Calculated properties

We ran DFT (r2SCAN) on SrCa2WO6 in R3 and found that its gap slope with pressure is 13.1 meV/GPa, its calculated gap slope with log volume is -1.42 eV, its calculated least direct gap slope with log volume is -1.60 eV and its hydrostatic bulk modulus is 108 GPa.
We ran DFT (r2SCAN) on FeNp2N3 in Immm and found that its site moments (Fe) is -2.21 μB and its site moments (Np) is 2.88 μB.